At the hybrid DFT (HSE06) level, cubic ordered BaMo0.5W0.5O3 in Fm-3m, no. 225 (remark: doubtful: it includes the strain energy of another functional's geometry) shows a formation enthalpy of -2.49 eV/atom.

At the DFT-PBEsol level, the (11-20) surface of Mg3Pd in P63/mmc (6.9 Å film) shows a DOS within ~0.2 eV of E_F of 0.477 states/eV per atom.

According to hybrid DFT (HSE06), a monoclinic ordered Hg0.5Zn0.5S(010) slab in Cm, no. 8 (3.9 Å thin film) has a specific surface energy of 0.23 J m-2.

According to DFT (r2SCAN), a monoclinic ordered Hf0.5Ti0.5Si0.5Ge0.5(010) slab in P21/m, no. 11 (7.4 Å thin film) has an electron work function of 3.78 eV.

According to r2SCAN+D3(BJ), a substitutional Ir impurity at the Zr site (Ir_{Zr}) in cubic V2ZrO7 in Pa-3, no. 205 (1/4 substitution) has a substitution energy E_sub of 9.51 eV.

According to hybrid DFT (HSE06), a rhombohedral yttrium tin carbide Y2SnC(11-20) slab in R-3m, no. 166 (5.4 Å thin film) has a DOS within ~0.2 eV of E_F of 0.217 states/eV per atom.

According to hybrid DFT (HSE06), a substitutional N impurity at the O site (N_{O}) (site 1 of 2) in rhombohedral cadmium bismuth lead oxide CdBi2PbO6 in R3, no. 146 (1/24 substitution) (remark: doubtful: the cells may differ in a second way, such as a distortion that only some of them made, so their differences needn't come from the stated change) has a calculated largest energy gap near the Fermi level of 1.978 eV and a calculated ε(lowest unoccupied) − ε(highest occupied) of 1.978 eV.

At the PBEsol+DMFT level, orthorhombic barium calcium manganese telluride BaCaMnTe3 in Cmcm, no. 63 (remark: not the ground state) shows a long-time d-shell moment in the paramagnet (maximum over sites) of 4.790 Bohr magnetons and a largest equal-time local magnetic moment of any d shell of 4.813 Bohr magnetons.

At the DFT-PBEsol level, Mn11Si5 in Pm-3m (remark: doubtful) shows a DOS within ~0.4 eV of E_F of 1.003 states/eV per atom, a spin polarization near the Fermi level of 54.75 % and a maximum atom-resolved spin moment of 2.183 Bohr magnetons.

At the DFT (r2SCAN) level, monoclinic WV2Si3Ge3 in C2, no. 5 shows a ρ of 7.909 g/cm3, a mean nearest-neighbour (NN) spacing of 2.527 Å, a lattice parameter along the a axis of 4.695 Å, a cell length b of 8.113 Å, a c-axis lattice parameter of 6.481 Å and a conventional-cell β of 90.17 deg.

According to DFT (r2SCAN), monoclinic yttrium copper selenide YCuSe2 in P2/m, no. 10 has a bulk modulus B of 60 GPa.

At the DFT (r2SCAN) level, a hexagonal sodium beryllium phosphide NaBeP(11-20) slab in P63/mmc, no. 194 (3.7 Å thin film) shows an ionisation energy of 4.22 eV.